Simulation summary

We ran DFT-PBEsol on TaVAu10 (Imm2, orthorhombic) (remark: not the ground state) and found that its D_calc is 18.23 g/cm^3, its avg. NN distance r_NN is 2.787 Å, its cell parameter a is 8.516 Å, its lattice parameter b is 9.574 Å, its unit-cell parameter c is 4.918 Å and its average distance between Ta and its 12 nearest neighbours is 2.858 Å. When Ni2AuAg3 (P4/mmm, tetragonal) is calculated with optB86b-vdW+SOC, the density of states N(E) averaged over approximately E_F ± 0.2 eV is 1.001 states/eV per atom, the highest spin magnetic moment among all atomic sites is 0.225 Bohr magnetons and the max. abs. orbital moment on a single atom is 0.036 Bohr magnetons. We ran vdW-DF2 on beta-Ga2O3 (C2/m, monoclinic) (-2.4% [100] uniaxial strain) and found that its strain energy per atom is 2.952 meV/atom and its uniaxial tensile stress (negative in compression) is -3.220 GPa. We ran hybrid DFT (HSE06) on SnS2 (Pbcn, orthorhombic) and found that its mean atomic volume is 22.2 Å3/atom. When BeSiSb2 (I-42d) is calculated with hybrid DFT (HSE06), the mean atomic volume is 24.3 Å3/atom. We ran DFT (r2SCAN) on NaScSSe (P3m1, trigonal) (remark: doubtful: the cell is unstable against strain in DFT) and found that its c11 is 92.90 GPa, its c12 is 29.63 GPa, its c13 is 26.17 GPa, its c33 is 95.79 GPa and its c44 is -8.76 GPa. When In2GaAl3Se3S3 (P31m, trigonal) is calculated with HSE06+D3, the max. Γ phonon freq. (computed cell) is 412.1 cm^-1 and the formation energy referenced to the P3m1 phases of GaAlSeS and InAlSeS is 1.958 meV/atom. We ran optB86b-vdW on In2AsSb (Pmm2, orthorhombic) (remark: doubtful: it includes the strain energy of another functional's geometry) and found that its formation energy is -0.10 eV per atom.